Computed values

Compound  Symmetry  Theory  Result
ZrNiAl2 intermetallic  Cmcm  DFT (r2SCAN)  avg. Bader charge (Zr) 1.37 e; avg. Bader charge (Ni) -3.13 e; avg. Bader charge (Al) 0.88 e
CeNi4Al  Cmmm  DFT (r2SCAN)  avg. Bader charge (Ce) 1.41 e; avg. Bader charge (Ni) -0.78 e; avg. Bader charge (Al) 1.70 e
Sr5TaN5  Pbcm  DFT (r2SCAN)  avg. Bader charge (Sr) 1.43 e; avg. Bader charge (Ta) 2.26 e; avg. Bader charge (N) -1.88 e
potassium germanide (KGe)  I4_1/acd  DFT (r2SCAN)  avg. Bader charge (K) 0.75 e; avg. Bader charge (Ge) -0.75 e